First-principles data

| formula | case | theory | remark | result |
|---|---|---|---|---|
| fluorinated wurtzite ZnO(0001), with 5.6 bridging F per nm² | etch step *ZnF2 + *O + HF(g) + HF(g) → *ZnF2-F + *O-H + HF(g), where F is shared with Zn and Zn (HF splitting its H-F bond over ZnF2 and O, with a second HF as the proton's relay), 1.08 nm² cell | rev-vdW-DF2//r2SCAN+rVV10 | not checked against measurements; a barrierless path may exist; a higher saddle may lie on the way; other bonds change too; the polar slab has an unscreened field; the saddle covers only a later part of the step | overall energy barrier (largest increase from any state to a subsequent one, including desorption) 1.11 eV |
| H outdiffusion at Ru(10-15) (stepped surface) | adsorbed hydrogen at 9.9 atoms per nm² (10 per cell), only the most loosely bound atom below the surface, moving from its most favorable site between 2.15 and 4.3 Å deep to the most favorable one at most 2.15 Å deep | r2SCAN+rVV10 on rescaled rev-vdW-DF2 geometries | not checked against measurements | overall energy barrier without zero-point correction 0.73 eV |